Computed values

- SnHf2SiO8 [I-4m2, no. 119]: GGA-PBEsol (remark: doubtful: two programs disagree under PBEsol) static dielectric constant 34.9